Computed values

Formula & Space group & Theory & Remark & Magnetic moment [μ_B/atom] \\
\hline
NaCaCrH6 & F-43m & r2SCAN meta-GGA & - & 0.0 \\
TmIrGe2 & Immm & r2SCAN meta-GGA & 4f moments left out & 0.0 \\
MnTa2O5F2 & I-4m2 & r2SCAN+U & - & 0.0 \\
ZrGeTe4 & Cmc2_1 & r2SCAN+D4 & - & 0.0 \\
CuCoMnF6 & P1 & r2SCAN+U & - & 0.4 \\
HfNi3H4 & Pmc2_1 & r2SCAN meta-GGA & - & 0.0 \\
Ti3RhN & Cmcm & DFT (PBEsol) & - & 0.0 \\
IrSn & Pm-3m & DFT (PBE) & - & 0.0 \\
KInTe2 & I4/mcm & r2SCAN meta-GGA & - & 0.0 \\
Mn6Co6BP5 & Pm & r2SCAN meta-GGA & - & 1.1 \\
BiSn2Se2I3 & P21/c & r2SCAN+rVV10 & - & 0.0 \\
MnCoIrGe & F-43m & r2SCAN meta-GGA & - & 1.3 \\
BeTaN2 & P63mc & r2SCAN meta-GGA & - & 0.2 \\
ThOTe & P4/nmm & r2SCAN meta-GGA & - & 0.0 \\
Pa3Ni2S2 & R-3m & r2SCAN meta-GGA & - & 0.0 \\
Ho2LuScS6 & R3 & r2SCAN+rVV10 & 4f moments left out & 0.0 \\
Cs2Li4Te3 & I4/mmm & r2SCAN meta-GGA & - & 0.0 \\
Y2Au2Sn & P4/mbm & r2SCAN meta-GGA & - & 0.0 \\
LiTi2S4 & P-3m1 & r2SCAN meta-GGA & - & 0.0 \\
Ti3As2Se & P63/mmc & r2SCAN meta-GGA & - & 0.0 \\
KPF6 & R-3m & DFT (PBE) & - & 0.0 \\
CaPb4Se5 & I4/m & r2SCAN+rVV10 & - & 0.0 \\
LaBe2N2 & I4/mcm & r2SCAN meta-GGA & - & 0.0 \\
Cs2RbI3 & I4/mmm & r2SCAN meta-GGA & - & 0.0 \\
Heusler Ru2HfSn & Fm-3m & DFT (PBE) & - & 0.0 \\
VBr2 & R-3m & r2SCAN+rVV10 & - & 0.0 \\
Ag3P11 & Cm & r2SCAN meta-GGA & - & 0.0 \\
Zn4N2IBr & P2_1 & DFT (PBE) & - & 0.0 \\
Ca7Se6Cl2 & Fm-3m & r2SCAN+rVV10 & - & 0.0 \\
ThB4C2 & I4/mmm & r2SCAN meta-GGA & - & 0.0 \\
LuPaPt2 & Fm-3m & r2SCAN meta-GGA & the magnetic order is undecided & 0.1 \\
TaNbC2 & Fd-3m & r2SCAN meta-GGA & - & 0.0 \\